Calculated properties

Task: estimate the ωB97M-V/C-PCM//B3LYP-D4 with no outer waters result for Cl⁻ binding to [IrCl2(H2O)4]⁺ in water (giving [IrCl3(H2O)3] + H2O) (remark: the same calculation in ωB97M-V/SMD missed its lab check).
Answer: log stability constant (log₁₀ K) at 25 °C 11.9

Task: estimate the r2SCAN+rVV10 result for silver cluster containing 2 atoms, supported on aluminum(111) (lowest heaped or upright form).
Answer: minimum intra-cluster Ag-Ag bond length 2.57 Å, minimum distance to surface Al atoms 2.58 Å, cluster net spin magnetic moment from Hirshfeld analysis 0.0 Bohr magnetons and cluster–support adhesion energy, E_adh (gas-phase cluster fixed in the adsorbed geometry as reference, positive for binding) 2.02 eV

Task: estimate the ωB97M-V//ωB97X-D3(BJ) result for the gas-phase dissociative ionization e⁻ + Nb(NtBu)F → Nb(NtBu)⁺ + F + 2 e⁻ (remark: not checked against measurements).
Answer: thermochemical onset at 0 K 12.31 eV

Q: What does r2SCAN+rVV10 give for 3-hexyne adsorbed on bare W(110) (coverage 0.88 per nm², intact) (remark: this method missed its lab check)?
A: The E_ads (negative for stable adsorption) is -5.03 eV.

Q: What does r2SCAN give for the N–O complex (N_i–O_i) in diamond cubic silicon (Fd-3m, cubic) (in its lowest form at each charge)?
A: The lowest principal elastic dipole moment at charge -1 and EF = Ev (positive sign: defect expands the lattice) is -3.1 eV, the intermediate principal value of the elastic dipole tensor (positive = expansive) for charge state -1, Fermi level at the VBM is 3.8 eV and the P_max(q = -1, EF = E_VBM), largest eigenvalue of the elastic dipole tensor (positive = expansion) is 20.4 eV.

Task: estimate the LAK on r2SCAN geometries result for an In atom (bonded to 5 O; to 6 O without the defect; 3.68 Å from the defect) at an O vacancy holding two H (charge +2; as one H on metal and a hydroxyl; the missing O was bonded to 1 In, 1 Ga and 1 Zn; nearest metals Ga at 1.8 Å, Zn at 2.1 Å, In at 2.1 Å, Ga at 3.0 Å and Zn at 3.6 Å) in amorphous multicomponent oxide with In, Ga and Zn cations in a mole ratio of 2:1:1 (remark: such values missed their lab check, which had only other elements; a learned potential made the glass; includes a lasting rearrangement of the glass).
Answer: ¹¹⁵In NQCC (C_Q) -219 MHz

Q: What does r2SCAN+rVV10 with PBEsol's Born charges and ε∞ give for Ruddlesden-Popper Sr2SnO4 (stress-free, space group P42/ncm, the ideal Ruddlesden-Popper cell's axes a ≤ b, single domain at 0 K and fixed strain)?
A: The static dielectric constant ε0 in the a direction is 16.3, the static permittivity εb is 16.3 and the c-axis static κ is 11.1.

Task: estimate the r2SCAN ΔSCF result for an N atom (bonded to 5 Ti at 1.89 to 2.33 Å and 1 Al at 2.28 Å; bonded to the added Al; 0.3 Å into the electrode from the electrode's outer plane) at Al on N's site (in the electrode's outer plane) in a stack of monoclinic HfO2(010) between TiN(001) electrodes with 7.5 more O per nm² (remark: atoms' shifts narrowly missed their lab check; one small model of the interface; includes a wider rearrangement of the stack; atoms move off their sites).
Answer: N 1s core-level shift relative to the same atom in the defect-free structure 1.03 eV

Task: estimate the PBE0-D3(BJ) result for the gas-phase reaction RhCp(vtms)(CO) → RhCp(vtms) + CO (vtms: vinyltrimethylsilane) (remark: not checked against measurements).
Answer: bond dissociation enthalpy at 298 K 180.8 kJ/mol and entropy of reaction at 298 K and 1 bar 147 J/(mol K)

Q: What does r2SCAN with a full core hole give for an O atom (neighbours In at 2.13 Å (which has 7 O), In at 2.14 Å (5 O), In at 2.16 Å (6 O), In at 2.32 Å (6 O)) in In-Ga-O in the amorphous phase (In:Ga at. ratio 3:1) (defect-free, quenched sample 1, 1 eV broadening, energy scale calibrated to ZnO's measured peak) (remark: not checked against measurements; a learned potential made the glass)?
A: The O K-edge XAS peak cross-section (1st of 2 peaks) is 1.02 Mb and the O K-edge absorption cross section at the 2nd of 2 peaks is 0.99 Mb.

Task: estimate the PBEsol ΔSCF on r2SCAN+rVV10 geometries result for a Hf atom (in C9H23HfN2O; bonded to O and 2 N, and to 2 O of the surface) of the adsorbed product of the step O-Hf(NEtMe)3* + iPrOH → O-Hf(NEtMe)2(OiPr)* + HNEtMe (earlier: Hf(NEtMe)4 binds at O-H and loses NEtMe as HNEtMe) on α-cristobalite SiO2(101) with 4.9 single silanols per nm² (coverage 0.61 per nm²) (remark: not checked against measurements; the product may have lower forms; less sure for a transition metal in a compound).
Answer: Hf 4f7/2 binding energy shift relative to Hf bonded to 4 N in gas-phase Hf(NEtMe)4 0.93 eV

Q: What does B2GP-PLYP-D3(BJ)//ωB97X-D3(BJ) give for the gas-phase electron-impact dissociative ionization MoH(CO)5 + e⁻ → CO⁺ + MoH(CO)4 + 2e⁻ (remark: not checked against measurements)?
A: The thermochemical onset at 0 K is 15.56 eV.

Task: estimate the r2SCAN molecular dynamics result for one impact of a neutral 15 eV Ar atom on rearranged form of amorphous Si3N4 with NH2 and NH (incident along the normal, aimed at a point 0.1 Å from the highest Si atom, on a line that passes 0.60 Å from H 0.7 Å above the top and 0.66 Å from N at the top, slab at 0 K, depths below the host's highest atom, negative above it) (remark: one trajectory, not a mean; a learned potential made the glass).
Answer: projectile–nearest-atom separation at 51.3 fs 2.46 Å, projectile–nearest-atom separation at 76 fs 2.28 Å, projectile–nearest-atom separation at 111.7 fs 2.18 Å, projectile–nearest-atom separation at 134.9 fs 2.24 Å, projectile–nearest-atom separation at 170.3 fs 2.92 Å and projectile–nearest-atom separation at 186.9 fs 3.23 Å

Q: What does HSE06 give for monoclinic (P21/c) HfO2 with Ba on 3.12% of the cation sites and Nb on 6.25% of the cation sites (stress-free, one quasi-random Hf29Nb2BaO64 cell) (remark: not checked against measurements)?
A: The smallest pseudocubic lattice constant is 5.146 Å, the intermediate pseudocubic lattice parameter is 5.188 Å and the long-axis lattice parameter of the pseudocubic cell is 5.315 Å.

Q: What does B3LYP-D4/C-PCM give for the reaction intermediate for Sn–O bond cleavage by F⁻ in Sn(OH)3-OSn(OH)3 (SnO2 cluster model) in aqueous solution (3 further explicit waters, etchant at 1 mol/L, a path on which the metal first binds the new group; at this point: with the bond whole and a new group other than water on the metal)?
A: The tin–oxygen separation along the bond to the leaving group is 2.431 Å, the d(Sn–F) of the new bond is 2.020 Å and the angle between the newly formed bond and the leaving-group bond is 179 °.

Task: estimate the ωB97M-V/SMD//B3LYP-D4 result for the aqueous cleavage of the B-O bond of B(OH)2-OSi(OH)3 (a cluster model of borosilicate glass) by water (helped by acetic acid) (3 further explicit waters, etchant at 1 mol/L, associative path) (remark: this method missed its lab check).
Answer: gas-phase electronic contribution to the activation free energy at 25 °C -30.9 kJ/mol, implicit solvation term in ΔG‡ (25 °C) 9.1 kJ/mol, ZPE part of the Gibbs barrier (25 °C) 8.8 kJ/mol, thermal enthalpy contribution to ΔG‡ at 25 °C -4.0 kJ/mol and entropy term (-TΔS) of the free energy barrier at 25 °C 63.7 kJ/mol